| crystal | space group | system | theory | E_form [eV atom⁻¹] |
|---|---|---|---|---|
| Ta4N3 | I4/mmm | vacancy-ordered rock-salt structure | optB86b-vdW on r²SCAN geometries | -1.1 |